{"formula": "Cs2PdPt2Se4", "sg": "Fmmm", "xc": "HSE06 hybrid DFT", "calculated least direct gap [eV]": 1.60}